{"compound": "amorphous InGaZnO4", "system": "O atom (of a hydroxyl; neighbours Ga at 1.86 Å (which has 4 O), Zn at 2.04 Å (4 O), Zn at 2.48 Å (5 O); H at 0.985 Å; 0.99 Å from the defect) at interstitial H (charge +1; as a hydroxyl; nearest metals Zn at 2.3 Å, Ga at 2.5 Å, Zn at 2.6 Å, Ga at 2.7 Å and Zn at 3.4 Å)", "method": "DFT (r2SCAN)", "remark": "such values missed their lab check; a learned potential made the glass; the sign means little, as η is near 1", "electric quadrupole coupling constant C_Q of the O-17 nucleus [MHz]": 5.48, "quadrupolar asymmetry parameter ηQ": 0.98}